Cs4Rb2Zn2O5 (space group Cm)
functional: HSE06
computed Eg (direct): 3.19 eV
bandgap calculated with spin–orbit coupling (SOC): 3.05 eV

Br2O11Te6 (space group Cmcm)
functional: HSE06
computed Eg (direct): 3.68 eV
bandgap calculated with spin–orbit coupling (SOC): 3.55 eV
computed minimum direct band gap with spin-orbit coupling: 3.55 eV

wurtz-stannite Ag2CdS4Sn
functional: HSE06
computed Eg (direct): 1.41 eV
bandgap calculated with spin–orbit coupling (SOC): 1.41 eV
computed minimum direct band gap with spin-orbit coupling: 1.41 eV

Cs7NaSi8 (space group Pa-3)
functional: HSE06
computed Eg (direct): 2.24 eV
bandgap calculated with spin–orbit coupling (SOC): 2.14 eV

Cl2Se2U (space group C2/m)
functional: HSE06
computed Eg (direct): 2.09 eV

AlO8RbSe2 (space group P-3m1)
functional: HSE06
computed Eg (direct): 5.25 eV
bandgap calculated with spin–orbit coupling (SOC): 5.22 eV

BiO(NO3) (space group Pcca)
functional: r²SCAN+rVV10
computed Eg (direct): 3.12 eV
bandgap calculated with spin–orbit coupling (SOC): 2.47 eV

BaCa2OSb2Sr (space group I4mm)
functional: HSE06
computed Eg (direct): 1.20 eV
bandgap calculated with spin–orbit coupling (SOC): 0.98 eV
computed minimum direct band gap with spin-orbit coupling: 0.98 eV

InMgMoO4 (space group Imma)
functional: r²SCAN+U
computed Eg (direct): 2.22 eV

EuYbSi4N7 (space group P63mc)
functional: HSE06
computed Eg (direct): 2.34 eV

C16H16CdN6O8 (space group P-1)
functional: r²SCAN+rVV10
computed Eg (direct): 3.26 eV

Ag2FeO8RbV2 (space group P-3)
functional: HSE06
computed Eg (direct): 3.27 eV

AlCl4FK2 (space group P4/mmm)
functional: HSE06
computed Eg (direct): 6.46 eV
bandgap calculated with spin–orbit coupling (SOC): 6.28 eV

Li2UZrO6 (space group R3)
functional: HSE06
computed Eg (direct): 3.93 eV
bandgap calculated with spin–orbit coupling (SOC): 3.63 eV
computed minimum direct band gap with spin-orbit coupling: 3.66 eV

caesium cobaltinitrite (space group Fm-3)
functional: HSE06
computed Eg (direct): 4.53 eV
bandgap calculated with spin–orbit coupling (SOC): 4.52 eV

CsNaAgAs (space group P21/m)
functional: r²SCAN+rVV10
computed Eg (direct): 1.35 eV